DFT results

Q: What does r2SCAN give for CsBS3O11 [P21/c]?
A: The elastic tensor component C11 is 20.4 GPa, the elastic tensor component C12 is 10.1 GPa, the elastic tensor component C13 is 8.2 GPa, the elastic tensor component C22 is 13.5 GPa, the elastic tensor component C23 is 8.6 GPa and the elastic tensor component C33 is 30.5 GPa.

Task: estimate the r2SCAN result for Zr₅CAs₃ [P6₃/mcm].
Answer: absorptive part of the interband relative permittivity at 3 eV 15 and absorptive part of the interband relative permittivity at 5 eV 11

Task: estimate the r2SCAN+rVV10 result for Sr2CuAgSb2 [P-6m2].
Answer: 3d-projected electron count per Cu site in the occupied bands 9.9, occupied Cu 3d band center relative to the valence band maximum -3.27 eV, 4d-projected electron count per Ag site in the occupied bands 9.9, occupied Ag 4d band center relative to the valence band maximum -5.72 eV, 5s-projected electron count per Sb site in the occupied bands 1.7 and occupied Sb 5s band center relative to the valence band maximum -10.04 eV

Task: estimate the r2SCAN result for Y6Ag5 [Immm].
Answer: plasma frequency ωp 3.14 eV, Fermi velocity vF (rms) 3.70 ×10⁵ m/s, λ × ρ0 19.6 ×10⁻¹⁶ Ω m², min. plasma freq. 2.33 eV, max. plasma freq. 3.66 eV and ρλ product along the best axis 14.9 ×10⁻¹⁶ Ω m²

Task: estimate the r2SCAN result for SrAg₂In [Pnma].
Answer: avg. Bader charge (Sr) 1.39 e, avg. Bader charge (Ag) -0.65 e and avg. Bader charge (In) -0.09 e

Q: What does r2SCAN+U shifted to the HSE06 gap give for Na₄VO₄ [P1̄]?
A: The principal index of refraction at λ = 589 nm with vibration direction 33° from c is 1.74, the refractive index n at 53° from [100] (λ = 589 nm) is 1.76 and the refractive index n at 37° from [100] (λ = 589 nm) is 1.78.

Q: What does r2SCAN give for Cs₄Na₃CeF₁₂ [Im3̄m]?
A: The 5p-projected electron count per Cs site in the occupied bands is 5.9, the occupied Cs 5p band center relative to the Fermi level is -5.27 eV, the 5d-projected electron count per Ce site in the occupied bands is 1.3, the occupied Ce 5d band center relative to the Fermi level is -4.03 eV, the 4f-projected electron count per Ce site in the occupied bands is 0.8 and the occupied Ce 4f band center relative to the Fermi level is -2.82 eV.

Task: estimate the HSE06 result for Tl2CeBr6 [R-3].
Answer: calculated smallest direct band-gap energy Eg,dir 2.38 eV, calculated E_gap with SO coupling 2.24 eV and calculated minimum vertical band gap in the presence of SOC 2.25 eV

Q: What does r2SCAN+U give for MgMnSiO₄ olivine?
A: The elastic tensor component C11 is 174 GPa, the elastic tensor component C12 is 89.7 GPa, the elastic tensor component C13 is 74.5 GPa, the elastic tensor component C22 is 228 GPa, the elastic tensor component C23 is 83.7 GPa and the elastic tensor component C33 is 284 GPa.

Task: estimate the HSE06 result for CsNaZnH₄ [P2₁/m].
Answer: calculated smallest direct band-gap energy Eg,dir 5.12 eV and calculated E_gap with SO coupling 5.02 eV

Task: estimate the r2SCAN result for CaIn2GaSn [Cmcm].
Answer: absorptive part of the interband relative permittivity at 3 eV 8.2 and absorptive part of the interband relative permittivity at 5 eV 3.6

Q: What does r2SCAN shifted to the HSE06 gap give for TiSi₂O₆ [Pbca]?
A: The refractive index na at 589 nm is 1.80, the refractive index nb at 589 nm is 1.88 and the refractive index n in the crystallographic c direction at λ = 589 nm is 1.84.

Q: What does r2SCAN+rVV10 give for RbHfH₂Cl₈ [P1̄]?
A: The conduction-band mass along the layers is 12 m_0, the electron DOS mass mde is 7.9 m_0, the effective density of states for electrons at room temperature is 5.5e+20 cm^-3, the splitting between the lowest CB and the next like-spin CB is 3.56 eV, the energy separation to the opposite-spin conduction band minimum is 3.57 eV and the effective hole mass is 11 m_0.

Task: estimate the r2SCAN result for Hf₂TiN₂ [Pnma].
Answer: reflectivity at 450 nm 45 %, reflectivity at 550 nm 50 %, reflectivity at 633 nm 56 % and reflectivity at 650 nm 57 %

Q: What does r2SCAN+rVV10 give for RbAgScCl5 [C2/c]?
A: The cell volume per atom is 27.4 Å^3/atom.

Task: estimate the r2SCAN shifted to the HSE06 gap result for Cs₂RbNpO₅ [Immm].
Answer: direct optical absorption onset E_onset at 1 μm⁻¹ 4.05 eV, calculated absorption onset relative to the band gap 1.02 eV, direct optical absorption onset E_onset at 10 μm⁻¹ 4.08 eV, α at 589 nm (direct transitions only) 0.00 per μm and ideal solar cell efficiency for a 0.5 μm thick absorber with direct absorption only 0.6 %

Task: estimate the r2SCAN+rVV10 result for AuInSb₂ [P2/m].
Answer: cell volume per atom 26.0 Å^3/atom

Task: estimate the r2SCAN+rVV10 result for La₆P₅Se [C2/m].
Answer: average interband ε₂ between 800 and 2500 nm 0.50

Task: estimate the r2SCAN result for PaOS [P4/nmm].
Answer: CBM effective mass 5.30 m_0

Task: estimate the r2SCAN+rVV10 result for SmAsTe [Pnma].
Answer: elastic tensor component C11 123 GPa, elastic tensor component C12 53.7 GPa, elastic tensor component C13 39.7 GPa, elastic tensor component C22 130 GPa, elastic tensor component C23 36.9 GPa and elastic tensor component C33 123 GPa

Q: What does r2SCAN+U give for CaMn(SeO₄)₂ [R3̄]?
A: The 3d-projected electron count per Mn site in the occupied bands is 5.1, the occupied Mn 3d band center relative to the valence band maximum is -1.96 eV, the 4p-projected electron count per Se site in the occupied bands is 1.4, the occupied Se 4p band center relative to the valence band maximum is -6.58 eV, the 2p-projected electron count per O site in the occupied bands is 4.9 and the occupied O 2p band center relative to the valence band maximum is -3.50 eV.

Q: What does r2SCAN+rVV10 give for IrSI [Pmmn]?
A: The calculated band gap is 0.20 eV.

Q: What does r2SCAN give for TiTa2Se4 [C2/m]?
A: The shear modulus of elasticity is 54.0 GPa, the E-modulus is 136 GPa, the ν is 0.26, the mass density is 8.63 g/cm^3, the bulk modulus of elasticity is 91.7 GPa and the elastic anisotropy (universal index) is 0.36.

Q: What does r2SCAN+U give for Cd₂CoF₆ [P4₂/mnm]?
A: The cell volume per atom is 14.0 Å^3/atom.

Q: What does r2SCAN give for CaPdSi3 [I4mm]?
A: The incompressibility is 99 GPa.

Q: What does HSE06 give for RbKAs2P [Fmmm]?
A: The calculated band gap is 0.98 eV.

Task: estimate the r2SCAN+U result for Sr3LaMn2O8 [Amm2].
Answer: net magnetic moment μ 0.50 μB/atom

Task: estimate the r2SCAN+U result for K₂NpCl₆ [C2/m].
Answer: abs(m_spin) on Np (SOC) 2.73 μ_B and total spin moment M_spin with spin–orbit coupling (SOC) 2.87 μB per formula unit

Q: What does r2SCAN+rVV10 give for Fr2CuO2 [I4/mmm]?
A: The net magnetic moment μ is 0.20 μB/atom.

Task: estimate the r2SCAN result for SrCaMg4 [F-43m].
Answer: absorption cross section per unit volume of a small sphere in water from 400 to 700 nm 34 μm²/μm³ and absorption cross section per unit volume of a small sphere in water from 700 to 1350 nm 2.6 μm²/μm³

Task: estimate the r2SCAN result for monoclinic Ga₂S₃.
Answer: hole eff. mass (8° from ab-plane normal) 0.53 m_0, b-axis hole effective mass 4.6 m_0 and hole effective mass at 8° from the a axis 6.7 m_0

Task: estimate the r2SCAN+rVV10 result for C₆H₂₀Cl₂N₄O₄S [C2/c].
Answer: electron DOS mass mde 2.0 m_0, effective density of states for electrons at room temperature 7.1e+19 cm^-3, energy difference between the first and second conduction bands 0.29 eV, m*_DOS,h 25 m_0, effective density of states for holes at room temperature 3.1e+21 cm^-3 and energy separation ΔE to the next valence band 0.00 eV